First-principles data

Compound	Symmetry	Case	Functional	Remark	Result
3R-MoS2	R3m	+2.4% uniaxial strain along [11-20], other dimensions held	PET-OMAD-S+D3(BJ) (machine-learned potential)	-	strain energy per atom 6.791 meV atom⁻¹; tension-positive uniaxial stress 5.568 GPa
wurtzite AlP	P6₃mc	(0001) in-plane biaxial strain of +1%	DFT-PBE	-	strain energy per atom 2.381 meV atom⁻¹; mean biaxial stress (tension positive) 1.774 GPa
w-BN	P6₃mc	+2% strain applied along the [112̄0] axis	PET-OMAD-S (machine-learned potential)	-	strain energy per atom 6.058 meV atom⁻¹; tension-positive uniaxial stress 16.18 GPa
Ba₂BiTaO₆	R3̄	+2% strain applied along the [0001] axis	PET-OMat-S (machine-learned potential)	-	strain energy per atom 2.229 meV atom⁻¹; tension-positive uniaxial stress 2.119 GPa
Hf₄ZrN₅	Immm	(001) in-plane biaxial strain of +1.5%	PET-OMAD-S (machine-learned potential)	-	strain energy per atom 8.117 meV atom⁻¹; mean biaxial stress (tension positive) 7.214 GPa
SnGeTe₂	R3̄m	(0001) in-plane biaxial strain of +2.4%	MACE-MPA-0 (machine-learned potential)	-	strain energy per atom 5.743 meV atom⁻¹; mean biaxial stress (tension positive) 1.266 GPa
bcc Cs	-	(111) in-plane biaxial strain of +3%	DFT-PBEsol	doubtful	strain energy per atom 0.809 meV atom⁻¹
YGaAlN₃	P2₁	+2.4% strain applied along the [010] axis	PET-OMAD-S (machine-learned potential)	-	strain energy per atom 4.124 meV atom⁻¹; tension-positive uniaxial stress 4.233 GPa